rev-vdW-DF2 predicts that CHCHCC(O)CH$_{2}$CH$_{2}$CC_ads on iridium (100) has a closest C(ads)–Ir(surf) contact of 1.96 angstrom, a closest O(ads)–Ir(surf) contact of 2.18 angstrom, a longest C-C bond length in the adsorbate of 1.54 angstrom and an intra-adsorbate C–O bond length of 1.35 angstrom.
r²SCAN ΔSCF on r²SCAN+rVV10 geometries gives a C atom (in C6H14N; bonded to 3 H and C; one of 4 alike) of the adsorbed product of the step SiH3(NiPr2) → SiH3* + NiPr2* on bare Cu(111) (coverage 1.14 per nm²) (remark: its lab check passed, but had no case like this; the product may have lower forms) a C 1s binding energy (referenced to the Fermi level, calibrated to one measured line) of 284.27 eV.
r²SCAN+rVV10 predicts that an O vacancy near the interface of SiO$_{2}$ on both polar faces of 4H-SiC (5.2 Å into the amorphous SiO2 from interface 1, the Si face, (0001), of 4H-SiC against SiO2, total charge 0, reaction: Si-Si + a free H atom → Si• + H-Si, or a bridge of H) (remark: one path at one site in one model; not checked against measurements) has a final-state energy referenced to the neutral site and a free hydrogen atom of -2.05 eV.
r²SCAN on HSE06 geometries predicts that the ($\mathrm{Si_{Hf}}$ + $\mathrm{Si_{Hf}}$) complex in HfZrO$_{4}$ (hafnium zirconate) (Pc, monoclinic) (polar orthorhombic phase, Hf and Zr in alternate (001) planes, charge -1, spin 1/2, about C1 symmetry, nucleus: Zr with 8 O at 2.15 to 2.62 Å, with the most spin) (remark: hardly checked against measurements for such a metal; this charge is never the stable one; much of the isotropic part may be the PAW potential's error; the isotropic part is numerically unsure by about 3 MHz; the orbital term is left out, and may be large; the isotropic part lacks core polarization; in a test radical the isotropic part was over 25% off the all-electron value) has an a$_{iso}$(⁹¹Zr) of 111 MHz.
r²SCAN+rVV10 predicts that the etch step *Ga + *OH + HF(g) + HF(g) → *Ga-F + HF(g) + H2O(g) (HF turning OH into H2O, with a second HF as the proton's relay) on hydroxylated β-Ga2O3(010), with 5.8 terminal OH and 5.8 bridging OH per nm² (1.37 nm² cell) (remark: not checked against measurements) has a coadsorption energy E$_{coads}$ of both reactant molecules (negative = bound) of -1.59 eV, a ΔE (separated reactants → separated products) of 0.13 eV, a ΔE$_{rxn}$ (separated reactants → separated products, best site found) of -0.42 eV and an energy of the adsorbed products relative to the separated reactants of -2.05 eV.
RPBE//rev-vdW-DF2 gives the Cl-loss step SiCl$_{2}$I* → SiClI* + Cl* on the ScSi(010) slab (Sc/Si-terminated, bulk cell edges c < a < b) (remark: not checked against measurements) a reaction energy for separately adsorbed reactants and products of -1.01 eV.
ωB97M-V/SMD//B3LYP-D4 with no outer waters gives [Hf(C$_{5}$HF$_{6}$O$_{2}$)(OH)$_{3}$(H$_{2}$O)] (solvent: water) (distorted octahedral, singlet, ligand bound by 2 carbonyl O; ligand, in any protonation state: hexafluoroacetylacetonate) an energy of the highest occupied molecular orbital of -9.803 eV, a LUMO level (possibly a diffuse orbital) of -0.624 eV, a solvation free energy (continuum model) of -114.1 kJ/mol and an electric dipole moment (μ) of 8.29 D.
TASK gives an O vacancy near the interface of amorphous Al2O3 on amorphous SiO2 (3.2 Å into the amorphous Al2O3 from interface 2, at a site bonded to 3 Al) (remark: one site in one model; a metastable level in HSE06; not converged with the cell's size; the same calculation in HSE06 missed its lab check) a thermodynamic transition level ε(+1/0) relative to the valence band maximum of amorphous Al$_{2}$O$_{3}$ of 2.90 eV.